First-principles data

- MoF4/Mo(110): detailed balance with unit sticking on RPBE//rev-vdW-DF2 (remark: the same calculation in rev-vdW-DF2 missed its lab check on binding energies) base-10 logarithm of the desorption rate constant in s⁻¹ at 200 °C -9.4, base-10 logarithm of the desorption rate constant in s⁻¹ at 300 °C -4.5, base-10 logarithm of the desorption rate constant in s⁻¹ at 400 °C -1.0